Cl at the Σ9 (114)[1-10] symmetric tilt grain boundary in fcc Cu, substituting on the most open Cu site, one solute atom per 1.08 nm²; r2SCAN (remark: this method missed its lab check); segregation energy from a substitutional site in bulk Cu (negative if bound) -0.56 eV
F at the Cu/TiN coincidence phase boundary with (111) planes facing each other and N-terminated TiN, 1 solute per 0.66 nm², 4:3 surface unit cell match, twist angle 30°, TiN strain -2.4% and -2.4%; RPBE (remark: not checked against measurements; an idealized interface, with no sites tried inside the TiN); segregation energy from a substitutional site in bulk Cu (negative if bound) (most stable site) -0.81 eV